Calculated properties

PET-OMat-S (machine-learned potential) run on CuAuAgZn4 [P2/m] finished: Hill shear modulus = 23.73 GPa, E_VRH = 65.10 GPa, max. Γ phonon freq. (computed cell) = 210.1 cm⁻¹, isotropic Poisson ratio (VRH) = 0.372, aggregate compressional wave velocity V_P = 3.545 km/s, polycrystalline transverse sound velocity = 1.602 km/s
MACE-MPA-0 (machine-learned potential) run on ordered Zn0.5Cd0.5SnO3 [R32, #155] finished: Hill shear modulus = 69.12 GPa, E_VRH = 181.1 GPa, max. Γ phonon freq. (computed cell) = 681.8 cm⁻¹, isotropic Poisson ratio (VRH) = 0.310, aggregate compressional wave velocity V_P = 6.040 km/s, polycrystalline transverse sound velocity = 3.169 km/s
SevenNet-0 (machine-learned potential) run on MoHfN2 [P-6m2, #187] (remark: doubtful: it relaxed to a cell whose proportions differ from the given one's by over 8%) finished: Hill shear modulus = 72.18 GPa, E_VRH = 200.6 GPa, elastic constant C11 = 345.0 GPa, elastic constant C12 = 217.8 GPa, elastic constant C13 = 327.9 GPa, elastic constant C33 = 567.8 GPa
MACE-MPA-0 (machine-learned potential) run on Ti4GeN3 [P63/mmc] finished: Hill shear modulus = 135.4 GPa, E_VRH = 335.7 GPa, elastic constant C11 = 380.3 GPa, elastic constant C12 = 104.0 GPa, elastic constant C13 = 146.4 GPa, elastic constant C33 = 385.2 GPa
GGA-PBEsol run on ordered InGaS2.5Se0.5 [C2, #5] finished: Hill shear modulus = 24.45 GPa, E_VRH = 66.66 GPa, isotropic Poisson ratio (VRH) = 0.363, aggregate compressional wave velocity V_P = 4.803 km/s, polycrystalline transverse sound velocity = 2.227 km/s, elastic-constant Debye temperature T_D = 272.9 K
MACE-MPA-0 (machine-learned potential) run on Ir3Rh [Fmmm, #69] finished: Hill shear modulus = 213.8 GPa, E_VRH = 545.7 GPa, elastic constant C11 = 637.4 GPa, elastic constant C12 = 288.9 GPa, elastic constant C13 = 290.8 GPa, elastic constant C33 = 640.5 GPa
MACE-MPA-0 (machine-learned potential) run on NiY2N2 [I4/mmm, #139] finished: Hill shear modulus = 81.03 GPa, E_VRH = 205.3 GPa, elastic constant C11 = 278.0 GPa, elastic constant C12 = 87.81 GPa, elastic constant C13 = 76.25 GPa, elastic constant C33 = 284.3 GPa
MACE-MPA-0 (machine-learned potential) run on La2SrP [R3m, #160] finished: Hill shear modulus = 10.63 GPa, E_VRH = 28.29 GPa, elastic constant C11 = 50.44 GPa, elastic constant C12 = 15.58 GPa, elastic constant C13 = 19.52 GPa, elastic constant C33 = 41.68 GPa
PET-MAD-S 1.6 (machine-learned potential) run on ordered Sn0.75Si1.25GeC [Cm, #8] finished: Hill shear modulus = 62.60 GPa, E_VRH = 156.9 GPa, max. Γ phonon freq. (computed cell) = 761.0 cm⁻¹, ΔE_mix vs. Pmc21 Si2CGe and Pmc21 Sn2CGe = -12.41 meV atom⁻¹, isotropic Poisson ratio (VRH) = 0.253, hardness (Vickers, empirical estimate) = 9.452 GPa
MACE-MPA-0 (machine-learned potential) run on ordered Mg0.25Zn0.75Pd [P4/mmm, #123] finished: Hill shear modulus = 35.75 GPa, E_VRH = 97.12 GPa, elastic constant C11 = 172.5 GPa, elastic constant C12 = 71.17 GPa, elastic constant C13 = 108.8 GPa, elastic constant C33 = 115.2 GPa
SevenNet-0 (machine-learned potential) run on Mo2Ti3WC6 [C2/m, #12] finished: Hill shear modulus = 83.81 GPa, E_VRH = 229.0 GPa, isotropic Poisson ratio (VRH) = 0.366, aggregate compressional wave velocity V_P = 7.080 km/s, polycrystalline transverse sound velocity = 3.251 km/s, elastic-constant Debye temperature T_D = 500.9 K
GGA-PBEsol run on lithium platinate (Li2PtO3) [C2/m, #12] finished: Hill shear modulus = 51.15 GPa, E_VRH = 133.2 GPa, isotropic Poisson ratio (VRH) = 0.302, aggregate compressional wave velocity V_P = 4.845 km/s, polycrystalline transverse sound velocity = 2.579 km/s
r²SCAN run on ordered Mg0.5Hg0.25Zn0.25Se0.5S0.5 [C2, #5] finished: Hill shear modulus = 20.41 GPa, E_VRH = 54.80 GPa, max. Γ phonon freq. (computed cell) = 344.8 cm⁻¹, isotropic Poisson ratio (VRH) = 0.343, aggregate compressional wave velocity V_P = 4.311 km/s, polycrystalline transverse sound velocity = 2.109 km/s
SevenNet-l3i5 (machine-learned potential) run on KHfO3 [C2/c] finished: Hill shear modulus = 10.61 GPa, E_VRH = 29.23 GPa, isotropic Poisson ratio (VRH) = 0.378, aggregate compressional wave velocity V_P = 3.247 km/s, polycrystalline transverse sound velocity = 1.439 km/s, elastic-constant Debye temperature T_D = 187.3 K
SevenNet-0 (machine-learned potential) run on Pd4Cu4Fe [I4/mmm, #139] finished: Hill shear modulus = 35.00 GPa, E_VRH = 96.71 GPa, elastic constant C11 = 221.0 GPa, elastic constant C12 = 75.60 GPa, elastic constant C13 = 112.1 GPa, elastic constant C33 = 182.9 GPa
MACE-MPA-0 (machine-learned potential) run on Al2Ag3Au8 [Cmmm, #65] finished: Hill shear modulus = 13.17 GPa, E_VRH = 37.19 GPa, isotropic Poisson ratio (VRH) = 0.412, aggregate compressional wave velocity V_P = 2.590 km/s, polycrystalline transverse sound velocity = 1.003 km/s, elastic-constant Debye temperature T_D = 126.8 K
SevenNet-l3i5 (machine-learned potential) run on Al2CuAg2 [R3m, #160] finished: Hill shear modulus = 26.47 GPa, E_VRH = 72.53 GPa, elastic constant C11 = 126.8 GPa, elastic constant C12 = 78.56 GPa, elastic constant C13 = 68.27 GPa, elastic constant C33 = 153.8 GPa
PET-OMat-S (machine-learned potential) run on Zn2NiFe [P4/mmm, #123] finished: Hill shear modulus = 61.22 GPa, E_VRH = 159.3 GPa, elastic constant C11 = 237.8 GPa, elastic constant C12 = 51.73 GPa, elastic constant C13 = 113.0 GPa, elastic constant C33 = 168.5 GPa
MACE-MPA-0 (machine-learned potential) run on SnMn2Mg3Br18 [P-1, #2] finished: Hill shear modulus = 11.40 GPa, E_VRH = 27.97 GPa, max. Γ phonon freq. (computed cell) = 235.1 cm⁻¹, ΔE_mix vs. R-3 MgSnBr6 and R-3 MgMnBr6 = 2.989 meV atom⁻¹, isotropic Poisson ratio (VRH) = 0.227, aggregate compressional wave velocity V_P = 2.770 km/s
MACE-MPA-0+D3(BJ) (machine-learned potential) run on NbSrNO2 [I4cm, #108] finished: Hill shear modulus = 83.01 GPa, E_VRH = 210.5 GPa, elastic constant C11 = 266.7 GPa, elastic constant C12 = 106.7 GPa, elastic constant C13 = 97.95 GPa, elastic constant C33 = 227.9 GPa
rigid-ion Morse (force field) run on ordered Ba0.5Sr0.5ZrO3 [I-42m, #121] finished: Hill shear modulus = 97.78 GPa, E_VRH = 243.2 GPa, elastic constant C11 = 252.7 GPa, elastic constant C12 = 99.60 GPa, elastic constant C13 = 87.90 GPa, elastic constant C33 = 387.4 GPa
PET-OMAD-S (machine-learned potential) run on Hf2As [P-62m, #189] finished: Hill shear modulus = 57.78 GPa, E_VRH = 151.0 GPa, elastic constant C11 = 198.0 GPa, elastic constant C12 = 93.92 GPa, elastic constant C13 = 103.7 GPa, elastic constant C33 = 174.4 GPa
PET-OMat-S (machine-learned potential) run on Al2PtNiCo3Ti3 [Cm, #8] finished: Hill shear modulus = 54.75 GPa, E_VRH = 147.5 GPa, max. Γ phonon freq. (computed cell) = 324.5 cm⁻¹, ΔE_mix vs. C2/m Ti3Co3Pt2Al2 and C2/m Ti3Co3Ni2Al2 = 2.396 meV atom⁻¹, isotropic Poisson ratio (VRH) = 0.347, aggregate compressional wave velocity V_P = 5.473 km/s
PET-MAD-S 1.6 (machine-learned potential) run on IrSr2N2 [I4/mmm, #139] finished: Hill shear modulus = 34.96 GPa, E_VRH = 90.36 GPa, elastic constant C11 = 109.3 GPa, elastic constant C12 = 49.69 GPa, elastic constant C13 = 37.62 GPa, elastic constant C33 = 199.0 GPa
GGA-PBEsol run on SrTeO4 [C2/c] finished: Hill shear modulus = 43.17 GPa, E_VRH = 108.2 GPa, isotropic Poisson ratio (VRH) = 0.253, aggregate compressional wave velocity V_P = 4.903 km/s, polycrystalline transverse sound velocity = 2.821 km/s
MACE-MPA-0+D3(BJ) (machine-learned potential) run on ordered Cs2Cd0.5Hg0.5Te2 [I222, #23] finished: Hill shear modulus = 6.58 GPa, E_VRH = 17.45 GPa, max. Γ phonon freq. (computed cell) = 139.2 cm⁻¹, ΔE_mix vs. Ibam Cs2CdTe2 and Ibam Cs2HgTe2 = 0.504 meV atom⁻¹, isotropic Poisson ratio (VRH) = 0.326, aggregate compressional wave velocity V_P = 2.257 km/s
r²SCAN run on Ni5In [Cmmm] (remark: doubtful) finished: Hill shear modulus = 77.61 GPa, E_VRH = 203.8 GPa, isotropic Poisson ratio (VRH) = 0.313, aggregate compressional wave velocity V_P = 5.491 km/s, polycrystalline transverse sound velocity = 2.865 km/s, elastic-constant Debye temperature T_D = 417.4 K
PET-OMat-S (machine-learned potential) run on Ti2MnPd3Cd2 [Fmmm] finished: Hill shear modulus = 31.93 GPa, E_VRH = 85.42 GPa, max. Γ phonon freq. (computed cell) = 228.6 cm⁻¹, isotropic Poisson ratio (VRH) = 0.338, aggregate compressional wave velocity V_P = 3.826 km/s, polycrystalline transverse sound velocity = 1.894 km/s
PET-OMat-S (machine-learned potential) run on GaCd2CuS4 [I-42m, #121] finished: Hill shear modulus = 24.03 GPa, E_VRH = 63.85 GPa, elastic constant C11 = 79.99 GPa, elastic constant C12 = 50.92 GPa, elastic constant C13 = 52.63 GPa, elastic constant C33 = 86.68 GPa
r²SCAN run on BaCaAsP [P3m1] finished: Hill shear modulus = 26.91 GPa, E_VRH = 67.18 GPa, ΔE_mix vs. P-6m2 BaCaAs2 and P-6m2 BaCaP2 = 8.220 meV atom⁻¹, isotropic Poisson ratio (VRH) = 0.248, aggregate compressional wave velocity V_P = 4.552 km/s, polycrystalline transverse sound velocity = 2.634 km/s
PET-MAD-S 1.6 (machine-learned potential) run on strontium hexafluorogermanate (SrGeF6) [R-3m, #166] finished: Hill shear modulus = 25.94 GPa, E_VRH = 68.84 GPa, elastic constant C11 = 94.32 GPa, elastic constant C12 = 59.71 GPa, elastic constant C13 = 36.32 GPa, elastic constant C33 = 146.1 GPa
SevenNet-0 (machine-learned potential) run on YMnNiGe2 [I-4m2] finished: Hill shear modulus = 31.95 GPa, E_VRH = 87.38 GPa, elastic constant C11 = 152.5 GPa, elastic constant C12 = 91.37 GPa, elastic constant C13 = 89.94 GPa, elastic constant C33 = 142.1 GPa